delafossite AgRhO2 [R-3m] was studied in Boltzmann equation in PBEsol, where its mean lattice thermal conductivity in PBEsol at 300 K equals 55.68 W/(m K).

chalcopyrite BCuSe<sub>2</sub> [I-42d] (temperature: 300) was studied in Boltzmann equation in PBEsol, where its mean lattice thermal conductivity in PBEsol at 300 K equals 8.30 W/(m K).